diffusion of the pair of substitutional Zn and a vacancy on Ru sites along the Σ3 (111)[1-10] symmetric tilt grain boundary in CsCl-type RuAl by DFT-r2SCAN (remark: not checked against measurements) → segregation energy relative to the same defect in bulk RuAl (negative = favourable) -1.06 eV
diffusion of the Ru vacancy along the coincidence interface of RuAl(110) with O-terminated α-quartz SiO2(0001), matched at 10:6 surface cells, rotated by 0°, SiO2 strained by 1.1% and -1% by DFT-PBEsol (remark: the same calculation in r2SCAN missed its lab check; an idealized interface; not relaxed in its magnetic state; the interface was relaxed in a higher electronic state) → segregation energy relative to the same defect in bulk RuAl (negative = favourable) -2.63 eV